According to DFT-HSE06, an Hf atom at an interstitial site inside a suspended 1T-HfS2 monolayer (remark: depends on the cell's size; the same atoms are lower as another defect; not checked against measurements) has a binding energy of the free neutral atom to the sheet (positive if bound) of 3.97 eV.
At the DFT-r2SCAN level, wurtzite AlN doped with 50% Lu on the cation sites (zero stress, single Al24Lu24N48 SQS, homogeneous polarization switching via the nonpolar h-BN-like phase) (remark: not checked against measurements) shows a switching barrier of 116.8 meV per formula unit, an energy of the reversed state relative to the start, with the dopants left in place of 6.1 meV per formula unit and a spontaneous polarization (half the charge switched along c) of 91.5 μC/cm².
At the r²SCAN+rVV10 level, MoO2Cl2 adsorbed on a full inhibitor layer of butanethiol (bound by BuSH + OH* → C4H9S* + H2O; 5.2 per nm²) on amorphous InGaZnO4 with 6.9 OH per nm² (1.16 nm² cell) (remark: not checked against measurements; one patch of a glass that a learned potential made; the slab has a lower form) shows a molecular adsorption energy (negative if bound) of -0.44 eV.
At the ωB97X-D3(BJ) level, gaseous PtI3⁻ (singlet, anion of: platinum triiodide) shows a Hirshfeld charge on the Pt atom of 0.04 e, a least positive Hirshfeld charge on one I atom of -0.39 e and a most positive Hirshfeld charge on one I atom of -0.25 e.
According to ωB97M-V/C-PCM//B3LYP-D4 with no outer waters, the aqueous half-reaction [MoO(H2O)5]²⁺ + H⁺ + e⁻ ⇌ [Mo(OH)(H2O)5]²⁺ (remark: the same calculation in ωB97M-V/SMD missed its lab check) has a standard reduction potential vs SHE of 0.00 V.
According to ωB97M-V//r²SCAN+rVV10, the etch step (*O)SiF3 + F2(g) → *OF + SiF4(g) (F2 breaking the last Si-O back bond; once the site has reacted with 2 HF) on crystalline SiO2 in the α-cristobalite form, (101) face, with 4.9 F atoms/nm² (1.63 nm² surface cell) (remark: not checked against measurements) has an adsorption energy before reaction (negative if bound) of -0.12 eV and a reaction energy (from the separated reactants to the separated products) of -0.99 eV.
At the r²SCAN molecular dynamics level, the recoil ejection of F from the surface of Si(111), with one H on each top Si atom, then modified (added HF: 0.9 per nm²) (kick along the outward normal to the F atom, which has 1 F-Si bond to the surface and is outermost, 1.15 nm² cell at 0 K, one trajectory after a recoil of 6.616 eV) shows a rise of the F (at 6.88 fs) of 0.53 Å, a rise of the F (at 15.16 fs) of 1.06 Å, a rise of the F (at 24.16 fs) of 1.52 Å, a rise of the F (at 36.16 fs) of 2.02 Å, a rise of the F (at 51.16 fs) of 2.54 Å and a rise of the F (at 67.66 fs) of 3.03 Å.
At the r²SCAN+rVV10 level, HfO2 with the monoclinic P21/c structure, Ba acceptors on 3.12% of the cation sublattice, O-site vacancies (1.56%) providing charge compensation (in-plane lattice fixed to the polar phase's (001) plane at 0% biaxial strain, most stable orientation of this phase, one Hf31BaO63 special quasirandom structure) (remark: not checked against measurements) shows a mean static permittivity (at fixed strain) of 17.6, a static permittivity normal to the film (at fixed strain, with its long axis along the film's normal and its twofold axis in the film's plane) of 15.1, a mean optical permittivity of 4.60, a lowest principal static permittivity (at fixed strain) of 14.6, a middle principal static permittivity (at fixed strain) of 19.0 and a highest principal static permittivity (at fixed strain) of 19.1.
At the DFT-r2SCAN level, a substitutional La impurity at the Zr site in hafnium zirconium oxide HfZrO4 (P2_1) (atomically ordered alloy) shows a distance from the La atom to its nearest neighbour, O (charge 0) of 2.22 Å and a displacement of the La atom from the lattice site (charge 0) of 0.11 Å.
According to rev-vdW-DF2//PBE0-D3(BJ), the gas-phase reaction MoOF → MoO + F has a reaction enthalpy at 298 K of 619.4 kJ/mol.
According to r²SCAN+rVV10, Hf0.5Zr0.5O2 in the polar orthorhombic Pca2_1 structure with Y replacing 12.5% and Ce replacing 6.25% of the cations, charge-balanced by vacancies on 3.12% of the O sites (0 GPa, one Hf13Zr13Y4Ce2O62 quasirandom supercell, lowest of the unconstrained ferroelectric switching paths found, 32 formula units) (remark: the polar phase is strongly distorted; a more distorted form of the stress-free polar phase is lower) has a volume per cation site (at the transition state) of 34.42 Å³ and a theoretical band gap (at the transition state) of 1.81 eV.
According to ωB97M-V//r²SCAN+rVV10, the CF2 adsorption complex on an isolated two-dimensional MoS2 single layer (coverage 0.72 × 10¹⁴ cm⁻², molecular state) (remark: not checked against measurements) has an adsorption energy (negative if bound) of -0.16 eV.
According to binary-encounter-Bethe (BEB) theory on Hartree-Fock orbitals with an ωB97M-V threshold, gaseous Ge(OMe)4 (name: tetramethoxygermane) (remark: not checked against measurements) has a total electron-impact ionization cross section at 100 eV of 19.6 Å², a total electron-impact ionization cross section at 200 eV of 16.2 Å², a total electron-impact ionization cross section at 500 eV of 9.83 Å² and a total electron-impact ionization cross section at 1000 eV of 6.04 Å².
At the rev-vdW-DF2 level, the surface reaction Co(CH3CH(CH3)NCHCNCH(CH3)CH3)_ads → Co_ads + CH3CH(CH3)NCHCNCH(CH3)CH3_ads on Co/Si-terminated CoSi(100) (remark: this method missed its lab check) shows an activation barrier from the adsorbed reactant of 1.19 eV.
According to HSE06-D3//r²SCAN+rVV10, HI on fluorinated alpha-Al2O3(0001) with 15.3 bridge-bonded F per nm² (coverage 0.73 × 10¹⁴ cm⁻², molecular state) (remark: not checked against measurements) has an adsorption energy (negative if bound) of -0.24 eV.
According to DFT-r2SCAN, an O atom (bonded to 3 Ga and 1 Zn; to 2 Ga and 1 Zn without the defect; 3.16 Å from the defect) at an O vacancy holding one H (charge -1; as H on metal; the missing O was bonded to 2 Ga and 1 Zn; nearest metals Ga at 1.4 Å, Zn at 1.5 Å, Ga at 2.1 Å, Zn at 3.1 Å and Ga at 3.3 Å) in a-Ga-Zn-O (cation ratio Ga:Zn = 2:1) (remark: not checked against measurements; a learned potential made the glass; metals trap two of the electrons, and in HSE06 such forms are almost never as stable as charge +1; without the cell's charged background, about 0.2 eV higher per unit of positive charge; with the core hole its sign may differ) has an initial-state O 1s binding-energy shift (relative to its element's mean in the defect-free film) of -0.01 eV and an initial-state O 1s binding-energy shift (relative to the same atom without the defect) of -0.33 eV.
At the DFT-r2SCAN level, an O atom (of a hydroxyl; neighbours Ga at 1.92 Å (which has 5 O), Zn at 2.07 Å (5 O); H at 0.971 Å; 0.97 Å from the defect) at interstitial H (charge -1; as a hydroxyl; nearest metals Ga at 2.4 Å, Zn at 2.5 Å, Zn at 2.5 Å, In at 2.6 Å and Ga at 2.8 Å) in amorphous multicomponent oxide with In, Ga and Zn cations in a mole ratio of 1:2:1 (remark: such values missed their lab check; a learned potential made the glass; metals trap two of the electrons, and in HSE06 such forms are almost never as stable as charge +1; the sign means little, as η is near 1) shows a quadrupole coupling C_Q of ¹⁷O of 6.94 MHz and a field-gradient asymmetry η of 0.81.
According to r²SCAN-D4/SMD//B3LYP-D4, OH⁻-mediated Ga–P bond scission in the GaP model cluster Ga(OH)2(H2O)-PH2 in water (microsolvated by 4 additional H2O, c(etchant) = 1 mol/L, bond hydrolysis) (remark: this method missed its lab check; the vibrations don't confirm a saddle; includes the metal's uptake of water; the metal may hold too few waters) has a Gibbs energy of the first transition state relative to the separated reactants (Ga-O forms and Ga-P breaks, 25 °C) of 30.3 kJ/mol.
According to binary-encounter-Bethe (BEB) theory on Hartree-Fock orbitals with an ωB97M-V threshold, gaseous TaEt (name: ethyltantalum) (remark: not checked against measurements; Hartree-Fock's electronic state may differ from DFT's) has an electron-impact ionization rate coefficient (Maxwellian electrons, kT = 2 eV) of 1.4e-15 m³/s, an electron-impact ionization rate coefficient (Maxwellian electrons, kT = 3 eV) of 7e-15 m³/s, an electron-impact ionization rate coefficient (Maxwellian electrons, kT = 5 eV) of 3e-14 m³/s and an electron-impact ionization rate coefficient (Maxwellian electrons, kT = 10 eV) of 1.1e-13 m³/s.
At the RPBE level, Mn at the [1-210](10-12) STGB in hcp Ru (tilt axis [1-210], boundary plane (10-12)) (one impurity atom per 0.69 nm²) (remark: the same calculation in r2SCAN missed its lab check) shows a segregation energy from a substitutional site in bulk Ru (negative if bound) (most stable site) of -0.41 eV.
According to DFT-HSE06, F in an interstitial position neighboring a substitutional F impurity at the C site in 4H-SiC (P6_3mc) (4H polytype, charge +1, spin 1/2, on the quasi-cubic site of C, about C1 symmetry, nucleus: Si with 1 F at 1.76 Å and 3 C at 1.83 to 1.85 Å, 3.64 Å from the atom with the most spin) (remark: probably depends on the cell's size; the isotropic part lacks core polarization) has an isotropic ²⁹Si hyperfine coupling a of -24.9 MHz and an axial ²⁹Si hyperfine coupling b (A∥ = a + 2b) of -12.4 MHz.
At the r²SCAN+rVV10 level, the reaction Si-N + HF → Si-F + H-N of one molecule with one Si-N bond in amorphous Si4O5N2 (at one 1.84 Å bond picked for a low product, with the attacked Si bonded to 3 O and 1 N, and the leaving N to 3 Si at angles of 110° and 142° to the bond) (remark: not checked against measurements; a learned potential made the glass) shows an energy of the molecule beside the bond before it reacts (relative to the free gas and the empty glass) of -0.16 eV.
According to ωB97M-V//ωB97X-D3(BJ), gaseous Nb(OMe)2 (name: dimethoxoniobium) has a ground-state spin multiplicity of 4.
At the r²SCAN on r²SCAN+rVV10 geometries level, the adsorbed product of the step H2 → H* + H* (H2 dissociates at a bond to H) on adsorbate-free W (110) facet (adsorbed at an areal density of 0.88/nm²) (remark: the product may have lower forms) shows a work function with the adsorbate of 4.85 eV.
At the DFT-r2SCAN level, H in an interstitial position neighboring a substitutional Al impurity at the Ga site in wurtzite GaN (Cs geometry, charge q = -1) shows a bond length Al-H (at the defect) of 1.760 Å and a net spin moment of 0 μB.
At the ωB97M-V//ωB97X-D3(BJ) level, gaseous BMeBr (name: bromo(methyl)boron) shows a B 2p share of the extra electron's orbital in the relaxed anion of 40 %, a B 2s share of the extra electron's orbital in the relaxed anion of 32 %, a Br 4p share of the extra electron's orbital in the relaxed anion of 10 %, a H 1s share of the extra electron's orbital in the relaxed anion of 5 %, a share of the extra electron's orbital in the relaxed anion that lies outside the free atoms' occupied shells of 9 % and a root-mean-square radius of the extra electron's orbital in the relaxed anion of 1.9 Å.
At the r²SCAN-D4//PBE0-D3(BJ) level, the gas-phase reaction HfF2(OH)2 → HfF(OH)2 + F (remark: not checked against measurements) shows a bond dissociation enthalpy at 298 K of 660.8 kJ/mol.
According to DFT-r2SCAN, a metal with a share of the trapped electrons at an O vacancy (charge 0) in amorphous multicomponent oxide with In, Ga and Zn cations in a mole ratio of 3:1:2 (remark: such values missed their lab check; a learned potential made the glass; some sites include a lasting rearrangement of the glass) has a size of the quadrupole coupling C_Q of ⁷¹Ga (mean over 5 sites where that is Ga) of 13.3 MHz, a size of the quadrupole coupling C_Q of ⁷¹Ga (lowest of 5 sites where that is Ga) of 9.8 MHz, a size of the quadrupole coupling C_Q of ⁷¹Ga (highest of 5 sites where that is Ga) of 19.9 MHz and a scatter (1σ) of the size of the quadrupole coupling C_Q of ⁷¹Ga (over 5 sites where that is Ga) of 4.2 MHz.
According to PBE0-D3(BJ)//ωB97X-D3(BJ), the gas-phase dissociative electron attachment e⁻ + PH2(tBu) → PH(tBu) + H⁻ (remark: not checked against measurements) has a thermochemical threshold energy at 0 K of 2.73 eV.
At the HSE06 ΔSCF on r²SCAN+rVV10 geometries level, a C atom (bonded to H, 2 C and Sr; one of 10 alike) of gaseous bis(cyclopentadienyl)strontium (SrCp2) (isolated molecular species) (remark: its lab check passed, but lacked some of these elements) shows a core-level C 1s binding energy (from the vacuum level, calibrated to one measured line) of 289.53 eV and a core-level C 1s binding-energy shift (relative to C bonded to 4 H in gaseous CH4) of -1.31 eV.
At the scalar-relativistic r²SCAN level, an isolated O⁰–Ag⁰ atom pair (interaction energy as a fraction of the bare internuclear repulsion, lowest state identified) (remark: not checked against measurements) shows a screening function (0.5 Å apart) of 0.0701, a screening function (0.6 Å apart) of 0.0457, a screening function (0.7 Å apart) of 0.0300, a screening function (0.8 Å apart) of 0.0202, a screening function (0.9 Å apart) of 0.0137 and a screening function (1 Å apart) of 0.00921.
According to DFT-r2SCAN, an As vacancy neighboring a substitutional P impurity at the As site in CuAu-I ordered InGaAs2 (P-4m2) (ordered alloy, at the energy minimum of the migration path) (remark: a rival form or path lies close; not checked against measurements) has a lowest principal value of the elastic dipole (positive if it expands the crystal) (charge +1, Fermi level at the valence band top) of -12.3 eV, a middle principal value of the elastic dipole (positive if it expands the crystal) (charge +1, Fermi level at the valence band top) of -6.4 eV and a highest principal value of the elastic dipole (positive if it expands the crystal) (charge +1, Fermi level at the valence band top) of 1.8 eV.